cubic osmium monosilicide (Pm-3m), isolated [100] nanowire with a diameter of 0.94 nm, made, modeled as a periodic Os8Si8 cell of 16 atoms / PBEsol on rescaled r2SCAN geometries (remark: not checked against measurements) / E − E_bulk per atom at 0 K 0.895 eV/atom / excess energy per unit nominal surface area at 0 K 2.65 J/m²
cubic cobalt aluminide (Pm-3m), isolated [110] nanowire with a diameter of 1.91 nm, made, modeled as a periodic Al51Co51 cell of 102 atoms / PBEsol (remark: not checked against measurements) / E − E_bulk per atom at 0 K 0.428 eV/atom / excess energy per unit nominal surface area at 0 K 2.91 J/m²
cubic rhodium silicide (P2_13), isolated [100] nanowire with a diameter of 1.69 nm, made, modeled as a periodic Rh41Si41 cell of 82 atoms / RPBE on rescaled r2SCAN geometries (remark: not checked against measurements; partly reconstructed from the ideal cut) / E − E_bulk per atom at 0 K 0.278 eV/atom / excess energy per unit nominal surface area at 0 K 1.44 J/m²
cubic OsAl (Pm-3m), free-standing (111) slab, 1.82 nm thick,, 21 atomic layers, symmetric Al termination / r²SCAN (remark: not checked against measurements) / energy ΔE above the bulk crystal at T = 0 K with Al metal as the reservoir for atoms in excess of stoichiometry 0.206 eV/atom / excess energy normalised by nominal surface area (T = 0 K, extra atoms referred to aluminum metal) 2.22 J/m²